MACE-MPA-0 (machine-learned potential) run on WMoSe₂Te₂ (P6̄m2, no. 187), neutral Mo monovacancy, under -0.75% of biaxial strain in the (0001) plane (on the ordered crystal's own axes), 24-atom cell, from the pure elements (remark: doubtful: it includes the strain energy of another functional's geometry) finished: energy of formation = 3.65 eV
MACE-MPA-0+D3(BJ) (machine-learned potential) run on HfZrS₄ (P3̄m1, no. 164), neutral S monovacancy (next to 3 Hf), 24-atom cell, from the pure elements finished: energy of formation = 3.72 eV
PBE+D3(BJ) run on AlBAs₂ (P4̄m2, no. 115), neutral As-on-Al antisite, 32-atom cell, from the pure elements (remark: doubtful: it includes the strain energy of another functional's geometry) finished: energy of formation = 2.21 eV
LDA run on MgCdIn₄O₈ (F4̄3m, no. 216), neutral Mg-on-In antisite, 28-atom cell, from the pure elements (remark: doubtful: it includes the strain energy of another functional's geometry) finished: energy of formation = 0.01 eV